Computed values

amorphous In2O3, O atom (bonded to 4 In at 2.09 to 2.35 Å), defect-free, quenched sample 6
functional: r²SCAN
remark: such values missed their lab check; a learned potential made the glass
quadrupole coupling C_Q of ¹⁷O: -1.80 MHz
field-gradient asymmetry η: 0.89

amorphous InZnO_x (In/Zn = 1/5), O atom (bonded to 2 In and 2 Zn; 2.93 Å from the defect) at an O vacancy holding one H (charge +1; as H on metal; the missing O was bonded to 4 Zn; nearest metals Zn at 1.9 Å, Zn at 2.0 Å, Zn at 2.0 Å, Zn at 2.6 Å and In at 3.0 Å)
functional: r²SCAN
remark: such values missed their lab check; a learned potential made the glass; the sign means little, as η is near 1
quadrupole coupling C_Q of ¹⁷O: 2.71 MHz
field-gradient asymmetry η: 0.92

amorphous InGaO_x (In/Ga = 1/2), O atom (bonded to 2 In and 1 Ga; 1.82 Å from the defect) at interstitial H (charge -1; as a hydroxyl; nearest metals Ga at 2.4 Å, Ga at 2.4 Å, Ga at 2.5 Å, In at 2.6 Å and Ga at 3.1 Å)
functional: r²SCAN
remark: such values missed their lab check; a learned potential made the glass; metals trap two of the electrons, and in HSE06 such forms are almost never as stable as charge +1; includes a lasting rearrangement of the glass
quadrupole coupling C_Q of ¹⁷O: 4.24 MHz
field-gradient asymmetry η: 0.56

a-InGaZnO (In:Ga:Zn = 2:1:1), O atom (bonded to 1 In and 3 Zn; 3.26 Å from the defect) at interstitial H (charge -1; as a hydroxyl; nearest metals Ga at 2.2 Å, Zn at 2.3 Å, In at 2.4 Å, In at 3.0 Å and In at 3.0 Å)
functional: HSE06 on r2SCAN geometries
remark: such values missed their lab check; a learned potential made the glass; it may ionize in a larger cell; metals trap two of the electrons, and in HSE06 such forms are almost never as stable as charge +1
quadrupole coupling C_Q of ¹⁷O: 1.70 MHz

InGaZnO4 quenched into the amorphous state at 3 K ps⁻¹, O atom (bonded to 1 In, 1 Ga and 1 Zn; 3.29 Å from the defect) at an O vacancy (charge 0; the missing O was bonded to 1 In, 1 Ga and 1 Zn; nearest metals Ga at 1.6 Å, Zn at 1.6 Å, In at 1.9 Å, Ga at 3.5 Å and Ga at 3.6 Å)
functional: HSE06 on r2SCAN geometries
remark: such values missed their lab check; a learned potential made the glass
quadrupole coupling C_Q of ¹⁷O: 5.20 MHz

amorphous In-Ga-Zn oxide (In:Ga:Zn = 1:4:1), O atom (bonded to 2 Ga and 1 Zn; 2.50 Å from the defect) at interstitial H (charge -1; as H on metal; nearest metals Ga at 1.6 Å, Zn at 1.8 Å, Ga at 2.8 Å, Ga at 2.9 Å and In at 3.1 Å)
functional: LAK on r2SCAN geometries
remark: such values missed their lab check; a learned potential made the glass; usually not the lowest form at this charge; includes a lasting rearrangement of the glass
quadrupole coupling C_Q of ¹⁷O: 4.63 MHz

amorphous Ga2O3 (a-Ga2O3), O atom (bonded to 3 Ga; 3.36 Å from the defect) at interstitial H (charge -1; as H on metal; nearest metals Ga at 1.6 Å, Ga at 1.8 Å, Ga at 3.3 Å, Ga at 3.3 Å and Ga at 3.4 Å)
functional: LAK on r2SCAN geometries
remark: such values missed their lab check; a learned potential made the glass; usually not the lowest form at this charge
quadrupole coupling C_Q of ¹⁷O: -4.67 MHz

amorphous In-Ga oxide (In:Ga = 1:5), O atom (bonded to 1 In and 2 Ga; 3.22 Å from the defect) at interstitial H (charge -1; as H on metal; nearest metals Ga at 1.6 Å, Ga at 2.3 Å, Ga at 2.4 Å, Ga at 2.8 Å and Ga at 3.0 Å)
functional: HSE06 on r2SCAN geometries
remark: such values missed their lab check; a learned potential made the glass; usually not the lowest form at this charge
quadrupole coupling C_Q of ¹⁷O: 5.87 MHz

a-InGaZnO (In:Ga:Zn = 3:1:1), O atom (bonded to 1 In, 1 Ga and 2 Zn; 2.54 Å from the defect) at interstitial H (charge +1; as a hydroxyl; nearest metals Ga at 2.4 Å, In at 2.6 Å, In at 2.7 Å, Zn at 2.8 Å and In at 3.0 Å)
functional: r²SCAN
remark: such values missed their lab check; a learned potential made the glass
quadrupole coupling C_Q of ¹⁷O: -1.82 MHz
field-gradient asymmetry η: 0.80

amorphous In-Ga-Zn oxide (In:Ga:Zn = 3:1:2), O atom (bonded to 1 In, 1 Ga and 2 Zn; 2.91 Å from the defect) at interstitial H (charge -1; as a hydroxyl; nearest metals Ga at 2.4 Å, Ga at 2.5 Å, In at 2.6 Å, In at 2.7 Å and Zn at 3.2 Å)
functional: HSE06 on r2SCAN geometries
remark: such values missed their lab check; a learned potential made the glass; it may ionize in a larger cell; metals trap two of the electrons, and in HSE06 such forms are almost never as stable as charge +1; the sign means little, as η is near 1
quadrupole coupling C_Q of ¹⁷O: 3.51 MHz

a-InGaZnO (In:Ga:Zn = 2:3:1), O atom (neighbours Ga at 1.89 Å (which has 4 O), Zn at 2.02 Å (4 O), Zn at 2.04 Å (4 O), In at 2.13 Å (5 O); 2.64 Å from the defect) at an O vacancy (charge +2; the missing O was bonded to 2 In and 2 Ga; nearest metals Ga at 2.2 Å, In at 2.4 Å, In at 2.5 Å, Ga at 3.0 Å and Ga at 3.3 Å)
functional: LAK on r2SCAN geometries
remark: such values missed their lab check; a learned potential made the glass
quadrupole coupling C_Q of ¹⁷O: 3.40 MHz
field-gradient asymmetry η: 0.57

amorphous InZnO_x (In/Zn = 2/1), O atom (bonded to 4 In; 2.46 Å from the defect) at an O vacancy with one H 3.8 Å away (charge -1; as H on metal; the missing O was bonded to 3 In and 1 Zn; the metals nearest to the vacant site are Zn at 1.8 Å, In at 1.8 Å, In at 2.2 Å, Zn at 2.9 Å and In at 3.2 Å)
functional: r²SCAN
remark: such values missed their lab check; a learned potential made the glass; it may ionize in a larger cell; metals trap two of the electrons, and in HSE06 such forms are almost never as stable as charge +1
quadrupole coupling C_Q of ¹⁷O: 2.78 MHz
field-gradient asymmetry η: 0.48